compound; system; method; remark; shortest bond length Al-C [Å]; longest bond length Al-C [Å]; bond length Al-Si (to the surface) [Å]; bond length Al-Ti (to the surface) [Å]; height above the adsorbate-free surface's top heavy atom [Å]
bare C54-TiSi2(001); Al atom (bonded to 3 C, and to Si and Ti of the surface) of intact adsorbed AlEt3, coverage 0.64 per nm²; r2SCAN+rVV10; "the thin slab distorts; the surface is metastable, as it has a lower form"; 2.00; 2.08; 2.54; 2.97; 2.4